Simulation summary

Q: What does LAK on r2SCAN geometries give for a Ga atom (bonded to 4 O at 1.79 to 1.90 Å) (the lower in coupling of 2 such) in non-crystalline In–Ga–Zn oxide with [In]:[Ga]:[Zn] = 3:1:1 (quenched, defect-free, sample ID 4) (remark: such values missed their lab check; a learned potential made the glass)?
A: The ⁷¹Ga quadrupole coupling constant (C_Q) is 17.6 MHz.

Q: What does ωB97M-V//ωB97X-D3(BJ) give for gaseous AsCl2(NHtBu) (name: (tert-butylamino)dichloroarsine) (remark: not checked against measurements)?
A: The vertical ionization energy is 9.32 eV, the EA_ad is 1.36 eV and the anion vertical electron detachment energy (VEDE) is 3.08 eV.